Calculated properties

monoclinic Ag₃Co(NH₃)₂(CN)₆ [#15] was studied in r²SCAN+rVV10, where its calculated energy gap equals 3.15 eV.
Ag2PbCdCl6 [R-3] was studied in HSE06, where its calculated energy gap equals 4.04 eV.
Within r2SCAN, orthorhombic YZrNi₂ [#38] is found to have a calculated energy gap of 0.00 eV.
Within r2SCAN, NdMgNi4H4 [Pmn21] (remark: 4f levels left out) is found to have a calculated energy gap of 0.00 eV.
When BaGa2GeSe6 (trigonal, R3) is measured, the band gap is 2.22 eV. Within HSE06, triclinic BGGSe (BaGa₂GeSe₆) [#1] is found to have a calculated energy gap of 2.78 eV.
Within HSE06, RuCl2F5 [P-1] is found to have a calculated energy gap of 0.00 eV.
Within HSE06, rhombohedral AgRhO₃ [#148] is found to have a calculated energy gap of 0.26 eV.
Within HSE06, triclinic MnAu₂F₈ [#2] is found to have a calculated energy gap of 1.30 eV.
rhombohedral Sr₆Ca₁₂Mg [#148] was studied in r2SCAN, where its calculated energy gap equals 0.00 eV.
orthorhombic V₆AlSb [#38] was studied in r2SCAN, where its calculated energy gap equals 0.00 eV.
Within r2SCAN, Y8Ge3Se4S [R-3m] is found to have a calculated energy gap of 0.00 eV.
hexagonal Sc₆IrBi₂ [#189] was studied in r2SCAN, where its calculated energy gap equals 0.00 eV.